{"compound": "kapellasite (H6Cu3ZnO6Cl2)", "system": "neutral Zn-on-Cu antisite defect (ZnCu), supercell size: 36 atoms", "method": "PBEsol", "total spin moment ms of the cell [μB]": 5, "largest atomic spin magnetic moment [μB]": 0.634}
{"compound": "FeTa2O6", "space_group": "C2/m", "method": "sX-LDA", "theoretical energy gap [eV]": 2.44}